DFT results

With rMS-RPBEl, we obtain for K₃NbO₂SeS (space group Cm) (remark: doubtful: the cell and its end members may not have kept one structure) a mixing enthalpy with respect to Fmm2 K₃NbO₂S₂ and Fmm2 K₃NbO₂Se₂ of -0.283 meV/atom.